Simulation summary

glassy Si21.1Al20.2O31.1N27.6 | r2SCAN+rVV10 (remark: a learned potential made the glass) | density 2.973 g/cm³ | Young's modulus 180.168 GPa | mean coordination of the cations 4.193 | mean bond length 1.777 Å | formation energy -2.118 eV/atom
amorphous Ni57.5Nb42.5 | DFT (r2SCAN) (remark: a learned potential made the glass) | Kubo-Greenwood resistivity at 300 K 148 μΩ cm
glassy Si-La-O (cation ratio Si:La = 73:27) | DFT (r2SCAN) (remark: a learned potential made the glass) | formation energy -3.123 eV/atom
amorphous Ge30Ga15Se55 | r2SCAN+rVV10 (remark: a learned potential made the glass) | mean Born charge (Ga) 2.51 e | mean Born charge (Ge) 2.14 e | mean Born charge (Se) -1.84 e